Calculated properties

Compound, Symmetry, System, Method, Theoretical energy gap [eV]
W2RuNi, Pmm2, "under uniaxial strain of +2% in the [001] direction, other dimensions fixed", HSE06, 0.0